First-principles data

1. polar orthorhombic (Pca21) HfO2 with Sc on 6.25% of the cation sites and compensating vacancies on 1.56% of the O sites, (001) film at +1% biaxial strain, one quasi-random Hf30Sc2O63 cell, uniform polarization reversal with the polar and spacer layers swapping roles: HSE06 on r2SCAN+rVV10 geometries (remark: not checked against measurements) polarization reversal barrier 30.1 meV per formula unit
2. zinc- and tungsten-codoped wurtzite GaN, with 25% and 8.33% of cation sites occupied, respectively, zero stress, single Ga<sub>32</sub>Zn<sub>12</sub>W<sub>4</sub>N<sub>48</sub> SQS, homogeneous polarization switching via the nonpolar h-BN-like phase: DFT-LDA (remark: not checked against measurements; an electronic state is unsure; a structure has almost no gap, so the k-mesh may be too coarse) polarization reversal barrier 327.1 meV per formula unit, total energy change on polarization reversal with the dopant configuration frozen 14.1 meV per formula unit
3. polar orthorhombic (Pca21) Hf0.5Zr0.5O2 with Ho on 6.25% of the cation sites and compensating vacancies on 1.56% of the O sites, stress-free, one quasi-random Hf15Zr15Ho2O63 cell, uniform polarization reversal with the polar and spacer layers swapping roles: DFT-LDA (remark: not checked against measurements) polarization reversal barrier 42.8 meV per formula unit, total energy change on polarization reversal with the dopant configuration frozen 17.7 meV per formula unit, spontaneous polarisation along c, taken as half the switched charge 51.3 μC/cm2
4. polar o-Hf<sub>0.5</sub>Zr<sub>0.5</sub>O<sub>2</sub> co-doped with cation-site La (6.25%) and anion-site H (3.12%), cell relaxed to zero stress, single Hf<sub>15</sub>Zr<sub>15</sub>La<sub>2</sub>O<sub>62</sub>H<sub>2</sub> SQS, all units switched together via the tetragonal structure: r2SCAN+rVV10 (remark: not checked against measurements) polarization reversal barrier 65.7 meV per formula unit, total energy change on polarization reversal with the dopant configuration frozen 39.3 meV per formula unit, spontaneous polarisation along c, taken as half the switched charge 48.2 μC/cm2